HSE06 run on Ba2HfZrF12 in C222 finished: ΔE_mix vs. Cmme BaZrF6 and Cmme BaHfF6 = 0.041 meV per atom